compound & space group & system & method & remark & result \\
\hline
Zn$_{2}$NCl & No. 156 & - & PBE+D3(BJ) & doubtful & shear modulus (VRH average) 17.11 GPa; isotropic Young's modulus in the Voigt–Reuss–Hill (VRH) scheme 46.03 GPa; elastic stiffness coefficient c$_{11}$ 127.8 GPa; elastic stiffness coefficient c$_{12}$ 71.68 GPa; elastic stiffness coefficient c$_{13}$ 13.63 GPa; elastic stiffness coefficient c$_{33}$ 56.76 GPa \\
Hf$_{3}$S$_{5}$Te & - & two-dimensional (2D) nanosheet, biaxial in-plane strain ε = +3% & DFT-PBEsol & - & electron affinity (EA) 4.89 eV \\